Simulation summary

transition-state theory on optB88-vdW//r²SCAN+rVV10 gives MoOCl4 adsorbed on a full inhibitor layer of trimethoxy(propyl)silane (bound by Si(nPr)(OMe)3 + H* → SiC5H13O2* + CH4O; 2.8 per nm²) on non-crystalline SiO2 with 4.1 surface OH groups per square nanometer (simulation cell cross-section 1.45 nm²) (remark: not checked against measurements; one patch of a glass that a learned potential made; the slab has a lower form; with estimated vibrations) a log10[k_des,mol (s⁻¹)] at 250 °C of 11.5 and a log10[k_des,mol (s⁻¹)] at 400 °C of 12.7.